Computed values

At the DFT (r2SCAN) level, La3Pd4Ag4 (No. 71) shows an atomic volume of 22 Å3/atom. According to r²SCAN+D3(BJ), alpha-tetrafluoromethane (No. 15) (P = 8 GPa) has a conduction-band effective mass of 0.65 mₑ.